Calculated properties

## bare NiAl(110) surface, ordered monolayer of the alcohol C12H26O (R-OH → RO* + ½ H2, R = dodecyl)
BEEF-vdW on rev-vdW-DF2 geometries results
remark: this kind of calculation missed its lab check
packing density with the lowest energy per molecule (out of 3.46 and 4.33): 4.33 molecules/nm²